{"compound": "SiH₂Cl₂ adsorbed on Si-terminated RhSi(011) (MnP type, axes b < a < c) carrying 20.2 preadsorbed Rh per nm²", "system": "simulation cell of 1.58 nm² in the surface plane", "method": "rev-vdW-DF2", "remark": "an adsorbed state may be short-lived; it may split as it lands", "shortest Cl–Rh bond length between adsorbate and surface [Å]": 2.45, "d(Cl–Si) in the adsorbate [Å]": 2.09, "d(Si–H) in the adsorbate [Å]": 1.48}